Computed values

1. ordered LaGa0.5Al0.5Si2 in Amm2, #38: HSE12s theoretical band gap 0.00 eV
2. CsZnAs in P-6m2, #187: r²SCAN theoretical band gap 0.74 eV
3. (100) Rb2NiSb2 surface in Cmcm, #63, 14.7 Å film: HISS+SOC theoretical band gap 1.16 eV
4. NbIr, (001) thin film, about 10 Å thick: HSE06 theoretical band gap 0.00 eV
5. SrNi2Si in Pmmn: PBEsol+DMFT theoretical band gap 0.00 eV
6. NbFeNi2 in I4/mmm, #139: HSE06 theoretical band gap 0.00 eV
7. Sr2PAt in R-3m, #166: r²SCAN theoretical band gap 2.02 eV
8. CaSnO3, (110) thin film, about 12 Å thick (on the ordered crystal's own axes): HISS theoretical band gap 3.90 eV